Computed values

DFT-PBEsol run on half-Heusler IrNbSn (remark: doubtful) finished: static ε_r = 31.8
DFT-PBEsol run on triclinic ClI₅SnZr (P1) finished: static ε_r = 34.6
r2SCAN+D3(BJ) run on orthorhombic AsCLiO (Cmcm) finished: static ε_r = 10.4
r2SCAN+D3(BJ)-ATM run on trigonal Al₂CaO₈Si₂ (P3̄) finished: static ε_r = 6.1 [lab value: Al2CaO8Si2 (anorthite, P-1): static permittivity = 7.4 (ceramic, microwave frequency)]